First-principles data

PBEsol predicts that RbKTeBr4I2 (Cm) has a ΔH_mix relative to K2TeBr4I2 (C2/m) and Rb2TeBr4I2 (C2/m) of 1.027 meV atom⁻¹.